Crystal & Space group & System & observed & Theory & Result \\
\hline
Mo3Co3C & Fd-3m & - & - & r²SCAN & volume 12 Å³ per atom \\
AsHgNaO$_4$ & Cmcm & - & - & r²SCAN & net magnetic moment 0.0 μB per atom \\
FeIO$_6$Rb & P312 & - & - & r2SCAN+U & bulk modulus 52 GPa \\
C$_2$La$_2$Te & C2/c & - & - & r²SCAN & density 5.94 g/cm³; energy above competing phases 15 meV/atom; cohesive energy 6.06 eV/atom; states at Fermi level 0.17 per eV per atom \\
Ag$_2$B$_2$SSe$_3$ & C2 & - & - & HSE06 & net magnetic moment 0.0 μB per atom \\
2H-MoS$_2$ & P6$_3$/mmc & - & - & HSE06 & theoretical least direct gap 2.08 eV \\
Ba$_8$CuMo$_3$O$_{24}$Y$_4$ & I4/m & - & - & HSE06 & largest atomic moment 0.76 μB; magnetisation 0.00 T \\
AgBiMg & F$\bar{4}$3m & (331) facet & - & r2SCAN+rVV10 & surface energy 0.8 J/m² \\
GaH$_5$Na$_2$ & I4$_1$/amd & - & - & HSE06 & theoretical band gap 5.0 eV \\
HfZr3 & P6/mmm & - & - & r²SCAN & net magnetic moment 0.0 μB per atom \\
CrF$_3$O & P4$_1$ & - & - & r2SCAN+U & largest atomic moment 0.89 μB; magnetisation 0.20 T; lead of parallel spins over the best other order 2 meV per magnetic atom \\
AsNaS$_4$Sr & Ama2 & - & - & r2SCAN+rVV10 & bulk modulus 33 GPa \\
CoPd$_8$ & I4/mmm & j: 0.0, double counting: fixed, bands: pbesol, kelvin: 600 & - & PBEsol+DMFT at 600 K with J = 0 eV and a fixed double counting & magnetic ions' share of the states at the poorer edge of the gap by DMFT, taken as 0 if there is no gap or a wide band sets it 0.00 % \\
Co4AlGe3 & R3 & (10-11) surface & - & r²SCAN & surface energy 1.5 J/m² \\
Ba$_3$O$_7$RuSn & Cmcm & - & - & r²SCAN & volume 15 Å³ per atom \\
CaTi2O4-type Fe$_3$O$_4$ & - & - & Fe3O4 (magnetite (spinel), Fd-3m): bulk modulus = 183 GPa (298 K, K' fixed at 4.0) & r2SCAN+U & bulk modulus 197 GPa \\
Ge$_3$Te$_4$ & R$\bar{3}$m & - & - & the RPA on formation and cohesion (on r2SCAN's orbitals) & formation energy by the RPA 0.03 eV per atom; cohesive energy by the RPA 2.90 eV per atom \\
Ba$_3$O$_7$Ti$_2$ & Fmm2 & - & - & DD-r2SCANH with spin-orbit coupling & theoretical band gap 4.5 eV \\
BMnO$_3$ & C2/c & - & - & r2SCAN+U & largest atomic moment 3.41 μB; magnetisation 1.02 T; lead of parallel spins over the best other order 8 meV per magnetic atom \\
AlCrF$_5$ & Immm & u: 8.4, double counting: following, bands: r2scan, kelvin: 600 & - & r2SCAN+DMFT at 600 K with U = 8.4 eV & magnetic ions' share of the states at the poorer edge of the gap by DMFT, taken as 0 if there is no gap or a wide band sets it 83 % \\
BeH$_5$Na$_3$ & I4/mcm & - & - & r2SCAN+rVV10 & volume 11 Å³ per atom \\
ordered InAs$_{0.5}$P$_{0.5}$ & P$\bar{4}$m2 & - & - & HSE06 & net magnetic moment 0.0 μB per atom \\
CaZn2Ge2 & I4/mmm & - & - & the RPA on formation and cohesion (on r2SCAN's orbitals) & cohesive energy by the RPA 2.61 eV per atom; formation energy by the RPA -0.307 eV per atom \\
CdI2-type S$_2$Si & - & (0001) facet & - & r2SCAN+rVV10 & surface energy 0.1 J/m² \\